Calculated properties

| Compound | Case | Functional | Remark | Average interatomic distance in the bonds that stretch [Å] | Cartesian harmonic force constant k coupling the two atoms along their bond [eV/Å²] | Weight of the assigned motion in the band [%] |
|---|---|---|---|---|---|---|
| (101)-oriented alpha-cristobalite SiO2 with 4.9 Q3 Si-OH surface sites per nm² | band of the antisymmetric Si-O stretch of O bonded to Ru and two Si (one mode per cell) at the reacting site after the step O-Ru(C5H5)* + H2O → O-Ru(OH)* + CpH (earlier: RuCp2 binds at O-H and loses Cp as CpH), cell area 1.6 nm² | r2SCAN+rVV10 | the product may have lower forms | 1.654 | 20.3 | 66 |